{"compound": "Ti5NbC6", "space_group": "P-3m1, #164", "method": "PBEsol", "N(E) within ~0.4 eV of EF [states/eV per atom]": 0.221}
{"compound": "Ta2NbHfGe2", "space_group": "Cmcm, #63", "system": "at 5 GPa", "method": "r²SCAN+SOC", "N(E) within ~0.4 eV of EF [states/eV per atom]": 0.393}
{"compound": "NaCl-type mercuric oxide", "method": "HSE06", "N(E) within ~0.4 eV of EF [states/eV per atom]": 0.288, "highest Gamma-point phonon wavenumber of the calculated cell [cm^-1]": 325.3}
{"compound": "MoSi5C6", "space_group": "P3m1, #156", "method": "PBEsol", "N(E) within ~0.4 eV of EF [states/eV per atom]": 0.185}
{"compound": "Ga2ZnRh3", "space_group": "P4/mmm, #123", "method": "PBEsol", "N(E) within ~0.4 eV of EF [states/eV per atom]": 0.236}
{"compound": "Al4Ru2Ti3Sc3", "space_group": "I4/mmm, #139", "system": "+6.75% shear strain between [100] and [001]", "method": "AM05", "N(E) within ~0.4 eV of EF [states/eV per atom]": 0.784}
{"compound": "ZrTa3Si4Te4", "space_group": "I4mm", "method": "rVV10", "N(E) within ~0.4 eV of EF [states/eV per atom]": 0.396}
{"compound": "Ga4Pt2ZrHf", "space_group": "Amm2, #38", "method": "PBEsol", "N(E) within ~0.4 eV of EF [states/eV per atom]": 0.391, "Voigt–Reuss–Hill shear modulus [GPa]": 63.27, "Young's modulus (Voigt–Reuss–Hill average) [GPa]": 167.7, "highest Gamma-point phonon wavenumber of the calculated cell [cm^-1]": 251.3, "mixing energy relative to ZrPtGa2 and HfPtGa2 in the Cmcm structure [meV per atom]": -0.634, "ν_VRH": 0.325}